Formula; Symmetry; Theory; Remark; Result
ω-tungsten diboride; -; rev-vdW-DF2; not checked against measurements; Δ_fH at T = 298 K within the harmonic approximation -0.343 eV atom⁻¹
A15 Mo3Al; -; optB88-vdW//rev-vdW-DF2; -; Δ_fH at T = 298 K within the harmonic approximation -0.230 eV atom⁻¹
C-type scandium sesquioxide; -; rev-vdW-DF2; not checked against measurements; harmonic formation enthalpy at 298 K relative to solid Sc and gaseous O2 at 1 bar -3.732 eV atom⁻¹
RhSi; Pnma; RPBE//rev-vdW-DF2; -; Δ_fH at T = 298 K within the harmonic approximation -0.794 eV atom⁻¹
rutile palladium(IV) oxide; -; RPBE//rev-vdW-DF2; "not checked against measurements; counts from a falsely ferromagnetic state of an element; has imaginary modes; open d shells are described poorly without a U"; harmonic formation enthalpy at 298 K relative to solid Pd and gaseous O2 at 1 bar -0.096 eV atom⁻¹
C40 NbSi2; P6422; optB88-vdW//rev-vdW-DF2; -; Δ_fH at T = 298 K within the harmonic approximation -0.411 eV atom⁻¹
Ti7Br16; Pnnm; rev-vdW-DF2; "not checked against measurements; has imaginary modes; open d shells are described poorly without a U"; harmonic formation enthalpy at 298 K relative to solid Ti and gaseous Br2 at 1 bar -1.406 eV atom⁻¹
TiBr4; Pa-3; optB88-vdW//rev-vdW-DF2; not checked against measurements; harmonic formation enthalpy at 298 K relative to solid Ti and gaseous Br2 at 1 bar -1.511 eV atom⁻¹
ZrCl3 (zirconium(III) chloride); P6_3/mcm; optB88-vdW//rev-vdW-DF2; "not checked against measurements; has imaginary modes; open d shells are described poorly without a U"; harmonic formation enthalpy at 298 K relative to solid Zr and gaseous Cl2 at 1 bar -1.996 eV atom⁻¹
Ti3P; P4_2/n; optB88-vdW//rev-vdW-DF2; not checked against measurements; formation enthalpy at 298 K including harmonic vibrational contributions, with solid Ti and black phosphorus as reference states -0.857 eV atom⁻¹
η2-CuAl; -; r²SCAN+rVV10//rev-vdW-DF2; -; Δ_fH at T = 298 K within the harmonic approximation -0.234 eV atom⁻¹
Magnéli phase Ti6O11; P-1; RPBE//rev-vdW-DF2; "not checked against measurements; has imaginary modes; its phonons are doubtful; open d shells are described poorly without a U; a lower electronic state may exist"; harmonic formation enthalpy at 298 K relative to solid Ti and gaseous O2 at 1 bar -2.792 eV atom⁻¹